First-principles data

Task: estimate the rev-vdW-DF2 result for the solid phase of Mn(C9H9S)(CO)3 (molecular crystal, space group P21/m, 2 formula units per primitive cell) (remark: this method missed its lab check on differences between like compounds).
Answer: vibrational zero-point energy of the vapour relative to the solid -3.8 kJ mol⁻¹

Q: What does rev-vdW-DF2 give for the sublimation Pt2(CO)2Cl4(s) → Pt2(CO)2Cl4(g) (molecular crystal, space group P42/m, 2 formula units per primitive cell) (remark: this method missed its lab check on differences between like compounds)?
A: The vibrational zero-point energy of the vapour relative to the solid is -2.3 kJ mol⁻¹.